First-principles data

rhombohedral SrNiH6 in R-3m, No. 166, point defect V(H)^×, 32-atom cell, from the pure elements; TPSS (remark: doubtful: it includes the strain energy of another functional's geometry); formation energy 0.6 eV
(001)-oriented cubic SnO2 surface in Fd-3m, No. 227, 11.2 Å film; HSE06@PBE; calculated electronic band gap 2.6 eV [measured: bulk SnO2 (phase not stated): band gap 3.5 eV (before swift heavy ion irradiation)]
(0001)-oriented rhombohedral VMo4 surface in R-3m, No. 166, 8.9 Å film; DFT (PBEsol); electronic density of states near the Fermi level (within about 0.2 eV) 0.970 states/eV per atom
HgSnBi2, (11-20) film, about 9 Å thick ({110} on the underlying cubic axes), with Mg for the outermost Hg; r2SCAN meta-GGA; vacuum work function 4.2 eV